- C (Fd-3m), Si on C's site next to interstitial H, net spin 1 μB at charge 0 and 0 μB at charge -1, in a metastable form at charge 0: r²SCAN (remark: the pair isn't bound at some charges; such values missed their lab check) E_rel (q = 0, from the q = -1 geometry) 0.36 eV, S (q = 0, from the q = -1 geometry) 4.5, energy of the effective phonon mode at charge 0, 1D configuration coordinate for the 0/-1 transition 79 meV, E_rel (q = -1, from the q = 0 geometry) 0.34 eV, S (q = -1, from the q = 0 geometry) 4.1, energy of the effective phonon mode at charge -1, 1D configuration coordinate for the 0/-1 transition 85 meV